| Crystal | Symmetry | System | Method | Remark | Result | observed |
|---|---|---|---|---|---|---|
| PdMnSrAs2 | I-4m2, #119 | (100) surface, 8.3 Å film | GGA-PBEsol | - | surface energy γ 1.02 J m-2 | - |
| SnTiZrS6 | R3, #146 | isolated sheet, 2 layers | r²SCAN+D3(BJ) | doubtful: the cells may differ in a second way, such as a distortion that only some of them made, so their differences needn't come from the stated change | cleaving energy 0.34 J m-2 | - |
| Bi3La7N2 | Cmmm, #65 | (100) surface, 7.7 Å film | GGA-PBEsol | - | surface energy γ 0.78 J m-2 | - |
| thallium(I) chloride (TlCl) | Fm-3m, #225 | (001) surface, 12.7 Å film | LAK | doubtful: it includes the strain energy of another functional's geometry | surface energy γ 0.12 J m-2 | - |
| cubic barium fluoride | - | (110) surface, 10.9 Å film | GGA-PBEsol | - | calculated band gap 5.71 eV | bulk BaF2 (Fm-3m): band gap 10.6 eV |
| Ga3Ag4MgSr2 | P-4m2, #115 | neutral antisite magnesium on the silver sublattice (site 1 of 3), 30-atom cell, from the pure elements | GGA-PBEsol | - | formation energy 0.07 eV | - |
| BiIn5 | R32, #155 | (10-10) surface, 6.6 Å film | HSE12s | doubtful: it includes the strain energy of another functional's geometry | surface energy γ 0.32 J m-2 | - |
| Zn2Rh2Y | P4/mbm, #127 | (100) surface, 18.0 Å film | r²SCAN+D3(BJ) | - | DOS within ~0.2 eV of EF 0.362 states/eV per atom | - |
| Al3PdZr2 | R-3m, #166 | niobium dopant on a zirconium site, 1 in 8 | optB88-vdW | - | DOS within ~0.4 eV of EF 0.850 states/eV per atom | - |
| NiPS | P2_1/c, #14 | (110) surface, 7.7 Å film | HISS | doubtful: it includes the strain energy of another functional's geometry | surface energy γ 0.69 J m-2 | - |
| ZrTiN2 | I41/amd | (001) surface, 8.8 Å film | SCAN+rVV10 | doubtful: it includes the strain energy of another functional's geometry | surface energy γ 1.76 J m-2 | - |
| Al7P5As2 | Cm, #8 | - | ωB97X | - | calculated widest gap in the density of states around EF 6.792 eV; calculated energy separation between the highest filled and lowest empty states 6.792 eV | - |
| CuCo4Ti3 | R-3m, #166 | neutral missing cobalt atom (next to 6 Co, 1 Cu and 7 Ti), 32-atom cell | HSE | - | DOS within ~0.4 eV of EF 0.324 states/eV per atom | - |
| Ni8ScLa3 | Cm, #8 | neutral missing lanthanum atom (next to 4 La and 12 Ni), 36-atom cell | N12 | - | DOS within ~0.4 eV of EF 0.704 states/eV per atom | - |
| Al8NiY2 | P4/mmm, #123 | - | DFT-LDA | - | DOS within ~0.4 eV of EF 0.318 states/eV per atom | - |
| CrAgSrSe3 | P2_1/m, #11 | - | TASK | - | highest spin moment of any atom 3.561 μ_B | - |
| Al3V2 | Cmcm, #63 | - | TM | doubtful: it includes the strain energy of another functional's geometry | enthalpy of formation -0.13 eV atom⁻¹ | - |
| PbTi8O9 | R3m, #160 | far pair | r²SCAN | - | lattice constant a 8.922 Å; lattice constant c 16.96 Å; closest separation of the Pb atom pair 5.875 Å | - |
| Ag2SbTe2Se | Cm, #8 | neutral antisite selenium on the silver sublattice, 36-atom cell, from the pure elements | PET-MAD-S 1.6 (machine-learned potential) | - | formation energy 0.54 eV | - |
| AuYbSb | P6_3mc, #186 | (10-10) surface, 16.1 Å film | SCAN+rVV10 | doubtful: it includes the strain energy of another functional's geometry | surface energy γ 1.21 J m-2 | - |
| ZnNiTi4 | P4/mmm, #123 | - | GGA-PBEsol | - | DOS within ~0.2 eV of EF 0.822 states/eV per atom; G_VRH 54.88 GPa; E_VRH 145.2 GPa; c11 213.1 GPa; c12 86.35 GPa; c13 120.8 GPa | - |
| MoTaS2Te2 | - | niobium dopant on a tantalum site in a sheet, 1 in 6 | r²SCAN | - | DOS within ~0.4 eV of EF 0.585 states/eV per atom | - |
| α-cristobalite germania | P4_12_12, #92 | iron dopant on a germanium site, 1 in 8 | GGA-PBEsol | - | net spin magnetic moment per cell 4 μ_B; highest spin moment of any atom 2.848 μ_B | - |
| niobium disulfide (NbS2) | P-6m2, #187 | - | optPBE-vdW | - | DOS within ~0.4 eV of EF 0.730 states/eV per atom | - |